Computed values

* Ag4In3GaO8 (P-3m1): GGA-PBEsol (remark: doubtful) directionally averaged hole effective mass (harmonic mean) 1.225 mₑ